Task: estimate the DFT (PBEsol) result for the (11-20) surface of GaAlNAs (P3m1) (7.0 Å film).
Answer: IP 4.90 eV

Task: estimate the r2SCAN+D4 result for the MgO2Zn(110) surface (P4/mmm, #123) (17.0 Å thick film).
Answer: IP 4.59 eV

Task: estimate the PBE+D3 result for the Al2As4In3Sb(11-20) surface (R3m, #160) (4.3 Å thick film).
Answer: IP 5.18 eV

Q: What does DFT (PBEsol) give for the Na3O4V(100) surface (I-42m, #121) (10.0 Å thick film)?
A: The IP is 5.33 eV.

Q: What does DFT (PBEsol) give for the (010) surface of Sb4S3Te3 (Cm) (8.2 Å film)?
A: The IP is 4.98 eV.

Q: What does DFT (PBEsol) give for the Br2CuLi(100) surface (Pmn21, #31) (8.0 Å thick film)?
A: The IP is 5.18 eV.

Q: What does vdW-DF-cx give for the beta-NNbO(010) surface (10.0 Å thick film)?
A: The IP is 3.05 eV.

Q: What does HSE06@PBE give for the (110) surface of AlN (F-43m) (4.6 Å film)?
A: The IP is 6.04 eV.
Experiment gives AlN (P63mc) an ionisation energy of 9.5 eV (air-exposed epitaxial film, unchanged after sputter and anneal, synchrotron ARUPS).